First-principles data

* Ca2Pd2Al4SiGe (space group Amm2): DFT (r2SCAN) transverse speed of sound in a polycrystal 3.441 km/s, elastic Debye temperature 428.5 K
* Nb3In (space group Pm-3n), Mn substituting for In, 1 in 8: DFT-PBEsol density of states within about 0.4 eV of the Fermi level 1.176 states/eV per atom
* Pt3Zn2 (space group R-3m): DFT-PBEsol lowest optical phonon at the zone centre (negative if imaginary) 48.24 cm⁻¹
* NiCu5Al6 (space group Cmmm), (010) surface, 12.3 Å film: EAM (force field) surface energy 1.20 J/m²
* In$_3$Hg$_2$Ag$_3$Te$_2$Se$_6$ (space group P1, triclinic): DFT-PBEsol energy of mixing from Ag3Hg2In3Te8 and Ag3Hg2In3Se8 in the P-4 structure 7.866 meV/atom
* Mn$_3$SiGe (space group R$\bar{3}$m, rhombohedral): DFT-PBEsol magnetic moment 0.59 μB per atom
* lutetium indium arsenide LuIn$_8$As$_9$ (space group Cm, monoclinic), short dopant–dopant distance: r2SCAN+SOC (remark: doubtful: it includes the strain energy of another functional's geometry) interaction energy of the pair (negative for attraction) -0.025 eV
* (110)-oriented Zr$_3$CAs surface (space group Cmcm, orthorhombic), t$_{film}$ = 10.0 Å: hybrid DFT (HSE06) calculated band gap 0.00 eV
* BeAg2SnS4 (space group I-4): HISS calculated band gap 2.66 eV
* Th$_2$Pd$_2$In intermetallic (space group P4/mbm, tetragonal), (100) surface plane, t$_{film}$ = 15.6 Å: r2SCAN+D3(BJ)-ATM+SOC (remark: doubtful: it includes the strain energy of another functional's geometry) surface energy 1.76 J/m²
* titanium germanide Ti$_{10}$Ge$_7$ (space group P$\bar{3}$1m, trigonal), vanadium incorporated on the Ti sublattice (site 2 of 3), 1 out of 20: DFT-PBEsol density of states within about 0.4 eV of the Fermi level 0.709 states/eV per atom
* InSb$_3$S$_2$Te$_4$ (space group P1, triclinic), neutral Te vacancy (V$_\text{Te}$) (next to 1 S, 3 Sb and 2 Te), 30-atom supercell: rVV10 mean outward shift of the defect site's first shell of neighbours -0.077 Å, largest shift of a host atom 0.342 Å
* ScGeTaO$_6$ (space group P4$_2$nm, tetragonal), Ti incorporated on the Sc sublattice (Ti$_\text{Sc}$), 1 out of 4: hybrid DFT (HSE06) (remark: doubtful: it includes the strain energy of another functional's geometry) substitution energy 1.37 eV
* Ti3CrRu4 (space group P4/mmm): DFT (r2SCAN) density of states within about 0.4 eV of the Fermi level 0.523 states/eV per atom, spin polarisation near the Fermi level 61.21 %, largest spin moment on one atom 2.599 μB
* Pt$_4$PdAu intermetallic (space group P4/mmm, tetragonal), neutral Pt-on-Pd antisite defect (Pt$_\text{Pd}$), 24 atoms per supercell, pure elements as reference: PET-MAD-S 1.6 (machine-learned potential) formation energy 0.04 eV
* (001)-oriented indium dibromide surface (space group Pnna, orthorhombic), t$_{film}$ = 10.3 Å: r2SCAN+SOC (remark: doubtful: it includes the strain energy of another functional's geometry) surface energy 0.05 J/m²
* Ba$_2$F$_2$BrI (space group P4mm, tetragonal), Te incorporated on the Br sublattice (Te$_\text{Br}$), 1 out of 4: hybrid DFT (HSE06) calculated widest gap near the Fermi level 3.036 eV, calculated gap between filled and empty levels 1.312 eV, net spin moment of the cell 1 μB
* Nb2CuC (space group P63/mmc), W substituting for Nb, 1 in 16: r2SCAN+SOC density of states within about 0.4 eV of the Fermi level 0.602 states/eV per atom
* Pd2AuZn3 (space group P4/mmm), neutral Au-on-Pd antisite, 24-atom cell, from the pure elements: DFT-PBEsol formation energy 0.76 eV
* calcium gold antimonide Ca$_6$AuSb$_2$, (10$\bar{1}$0) slab, thickness t ≈ 14 Å (ordered-cell indices), Sr substitution at the outermost Ca sites: v2-sregTM work function 2.44 eV
* (010)-oriented HgCd$_3$S$_3$Se surface (space group Cm, monoclinic), t$_{film}$ = 6.3 Å: vdW-DF2 calculated smallest direct gap 1.467 eV
* RuTlF6 (space group R-3m), (11-20) surface, 3.8 Å film: hybrid DFT (HSE06) electron affinity 6.17 eV
* La$_2$Sc$_3$ intermetallic (space group R$\bar{3}$m, rhombohedral), (11$\bar{2}$0) surface plane, t$_{film}$ = 3.4 Å: hybrid DFT (HSE06) density of states within about 0.2 eV of the Fermi level 1.820 states/eV per atom
* Nb4VGa3 (space group I4/mcm), (101) surface, 8.9 Å film: DFT-PBEsol work function 4.15 eV
* BiAcKCsTe$_4$ (space group P2/m, monoclinic): hybrid DFT (HSE06) (remark: doubtful) electron effective mass 0.25 electron masses
* Mg4CuO5 (space group I4/mmm), Li substituting for Cu, 1 in 5: PBEsol+DMFT largest lasting moment of a d shell in the paramagnet 0.822 μB, largest instantaneous moment of a d shell 0.992 μB
* NiTe (space group I4/m), (100) surface, 13.6 Å film: DFT-PBEsol work function 4.51 eV
* HfSnSi2O8 (space group Cmmm): DD-r2SCANH calculated widest gap near the Fermi level 5.969 eV, calculated gap between filled and empty levels 5.969 eV
* potassium palladium cadmium chloride K$_2$PdCd$_2$Cl$_8$ (space group C2/m, monoclinic): DFT-PBEsol mean distance from Cd to its 4 nearest neighbours 2.591 Å
* titanium monotelluride (space group P4/nmm, tetragonal), nanosheet, 1 ML: DFT (LDA) (remark: doubtful: it includes the strain energy of another functional's geometry) formation energy -0.66 eV per atom
* rutile ruthenium oxide, Si incorporated on the O sublattice (Si$_\text{O}$), 1 out of 16: SevenNet-l3i5 (machine-learned potential) substitution energy 3.46 eV
* yttrium scandium gallium nitride Y$_2$ScGaN (space group P4/mmm, tetragonal), neutral Ga-on-Sc antisite defect (Ga$_\text{Sc}$), 30 atoms per supercell, pure elements as reference: hybrid DFT (HSE06) (remark: doubtful: it includes the strain energy of another functional's geometry) formation energy 1.51 eV